Formula & System & Theory & Remark & r(Ta-H) [Å] & Length of the shortest tantalum–tantalum bond [Å] & d_max(Ta–Ta) [Å] \\
\hline
adsorbate-free Ta(110) & surface Ta atom (bonded to H and 10 Ta; level with the adsorbate-free surface's top heavy atom; one of 2 alike) beside reacted SiHCl3 (split into ClSi (on Ta), H (on Ta) and 2 × Cl (on Ta)), coverage 0.81 per nm² & r2SCAN+rVV10 & other products may be lower & 2.03 & 2.76 & 3.30 \\